First-principles data

With r2SCAN meta-GGA, we obtain for Mg on Hf's site in monoclinic HfO2 (space group P21/c) (charge 0) a Bader charge on a single Hf atom at 3.2 Å from the defect centre of 2.65 e, a mean Bader charge on 2 Hf atoms at 3.4 Å from the defect centre of 2.64 e, a mean Bader charge on 2 Hf atoms at 3.5 Å from the defect centre of 2.66 e, a Bader charge on a single O atom at 3.5 Å from the defect centre of -1.29 e, a Bader charge on a single Hf atom at 3.6 Å from the defect centre of 2.65 e and a Bader charge on a single O atom at 3.6 Å from the defect centre of -1.30 e.